DFT results

Task: estimate the r²SCAN+D3(BJ)-ATM result for a substitutional phosphorus impurity at the sulfur site (P_S) (site 1 of 3) in a sheet of Zr2S3Se (substituted fraction x = 1/18).
Answer: work function 6.59 eV

Q: What does BEEF-vdW give for a (1 1 0)-oriented cubic Ti3Ru surface [Fm-3m, #225] (4.4 Å thick layer)?
A: The magnetic moment is 0.49 μB per atom.

Q: What does HSE06 give for a (110) thin film of CaP3 (~11 Å thick, outermost P replaced by Sb)?
A: The computed band gap is 0.00 eV.

Task: estimate the LDA result for tetragonal MnNiP [P4/nmm, #129].
Answer: magnetic moment 1.02 μB per atom